According to DFT-PBEsol, ordered K0.5Rb0.5AuO2 (space group Amm2, #38) (-3% equibiaxial strain in (001)) (remark: doubtful) has a length of lattice vector a of 5.888 Å and a length of lattice vector b of 4.374 Å.
At the DFT-PBE level, Cr3Ir20C6 (space group Fm-3m, #225) shows a length of lattice vector a of 11.40 Å.
At the DFT-PBE level, Mg4FeIn (space group Cmcm, #63) shows a length of lattice vector a of 5.857 Å, a length of lattice vector b of 9.814 Å and a c-axis lattice parameter of 8.671 Å.
According to rev-vdW-DF2, SnGeO2 (space group P4/nmm) (+4.5% biaxial strain in the (001) plane) has a length of lattice vector a of 3.896 Å, a c-axis lattice parameter of 8.970 Å, a volumetric mass density of 5.447 g/cm^3, an avg. NN distance rNN of 2.209 Å, a shortest O–X distance (X in the first shell) of 2.157 Å and a d_max from O to its first coordination shell of 2.262 Å.
At the DFT-PBE level, LuNbO4 (space group P-4m2, #115) shows a length of lattice vector a of 3.574 Å, a c-axis lattice parameter of 5.414 Å, a volumetric mass density of 7.969 g/cm^3 and an avg. NN distance rNN of 2.076 Å.
According to DFT-PBEsol, Co2Pd (space group P-3m1) (-2% biaxial strain in the (0001) plane) has a length of lattice vector a of 2.536 Å, a c-axis lattice parameter of 6.288 Å, a volumetric mass density of 10.64 g/cm^3, an avg. NN distance rNN of 2.440 Å, a shortest Pd–X distance (X in the first shell) of 2.536 Å and a d_max from Pd to its first coordination shell of 2.641 Å.
According to PBE+D3(BJ), AgGaSSe (space group Pm, #6) (-2.25% equibiaxial strain in (010)) (remark: doubtful) has a length of lattice vector a of 3.756 Å and a d_max from Ag to its first coordination shell of 2.723 Å.
According to DFT-PBEsol, HfNiGeSi (space group Pmn2_1, #31) has a length of lattice vector a of 3.879 Å, a length of lattice vector b of 5.713 Å, a c-axis lattice parameter of 5.289 Å, a volumetric mass density of 9.575 g/cm^3 and an avg. NN distance rNN of 2.435 Å.